Computed values

R-3m Ba3V2O8(01-12) on I4/mmm BaO2(001)
functional: r2SCAN+rVV10
work of separation: 0.560 J/m²
shortest distance across: 2.58 Å
interface dipole: -0.371 eV

hexagonal MoSe$_2$(0001) deposited on cubic SnTe(111)
functional: r2SCAN+rVV10 with HSE06 band edges
valence offset (film less substrate): -1.19 eV
conduction offset (film less substrate): -0.0435 eV

cubic YB$_{12}$(111)/L12 ScRh$_3$(111)
functional: r2SCAN+rVV10
work of separation: 5.31 J/m²
shortest distance across: 2.08 Å
contact potential: 1.48 eV

tetragonal ZnCN$_2$ (I$\bar{4}$2d)
functional: HSE06 with spin-orbit coupling where it matters, averaged at 300 K, over all directions
mean hole mass in HSE06: 2.13 mₑ

cubic TiN(100)/rhombohedral RbHoSe$_2$(0001) Schottky contact
functional: r2SCAN+rVV10 with HSE06 band edges
remark: this method failed a lab check: a barrier's change between two metals on one substrate; 4f levels left out
electron barrier: 2.46 eV
hole barrier: 0.102 eV

P212121 As2O5(100) on I-4 ZnGa2Te4(100)
functional: r2SCAN+rVV10 with HSE06 band edges
valence offset (film less substrate): -3.55 eV
conduction offset (film less substrate): -1.30 eV

I-42d CuInSe2(101) on Imma SiB3(010)
functional: r2SCAN+rVV10
work of separation: 1.94 J/m²
shortest distance across: 2.07 Å
interface dipole: -0.801 eV

cubic MgAl$_2$O$_4$(110) deposited on tetragonal AlGaAs$_2$(112) [zincblende (110)]
functional: r2SCAN+rVV10 with HSE06 band edges
valence offset (film less substrate): -3.91 eV
conduction offset (film less substrate): 1.61 eV

rhombohedral KPrS$_2$(0001) deposited on rhombohedral Al$_2$O$_3$(0001)
functional: r2SCAN+rVV10 with HSE06 band edges
remark: 4f levels left out
valence offset (film less substrate): 2.71 eV
conduction offset (film less substrate): -2.41 eV

MoNb–a-HfSiO$_4$ interface
functional: r2SCAN meta-GGA
remark: a learned potential made the glass; this method failed a lab check: effective work function on HfO₂
effective work function: 4.02 eV

GaAs0.5625P0.4375/Al0.5Ga0.5As0.5P0.5 on GaAs0.5625P0.4375(001)
functional: HSE06 + SOC
electron barrier from the first layer into the second: -0.217 eV
hole barrier from the first layer into the second: 0.326 eV
calculated first layer's gap: 1.92 eV
calculated second layer's gap: 2.03 eV

cuprite Cu$_2$O(111) deposited on tetragonal HgI$_2$(001)
functional: r2SCAN+rVV10 with HSE06 band edges
valence offset (film less substrate): 0.860 eV
conduction offset (film less substrate): 1.04 eV

rhombohedral Ti$_5$Al$_2$C$_3$(0001)/cubic SrS(100)
functional: r2SCAN+rVV10
shortest distance across: 2.53 Å
interface dipole: 3.11 eV

Immm RbO(001) on C2/m Ga2O3(100)
functional: r2SCAN+rVV10 with HSE06 band edges
valence offset (film less substrate): 3.07 eV
conduction offset (film less substrate): 2.40 eV

Cd$_{0.8125}$Zn$_{0.1875}$Se/Cd$_{0.8125}$Mg$_{0.1875}$S$_{0.875}$Se$_{0.125}$ heterojunction grown on InP(001)
functional: HSE06 + SOC
electron barrier from the first layer into the second: 0.220 eV
hole barrier from the first layer into the second: 0.638 eV
calculated first layer's gap: 1.46 eV
calculated second layer's gap: 2.32 eV

R-3m KNdS2(10-14) on I4/mmm Ca4P2O(101), fit 2
functional: r2SCAN+rVV10 with HSE06 band edges
remark: 4f levels left out
valence offset (film less substrate): -1.80 eV
conduction offset (film less substrate): -0.766 eV